Calculated properties

formula & space group & method & remark & electronic density of states near the Fermi level (within about 0.2 eV) [states/eV per atom] \\
\hline
O$_2$Pr$_2$Zr & No. 139 & PBEsol & doubtful: the cells may be in different spin or electronic states, so their differences needn't come from the stated change & 2.919 \\